Crystal, Space group, Functional, B0 [GPa]
trigonal GaRh₂RuMnSi, P3m1, r2SCAN, 224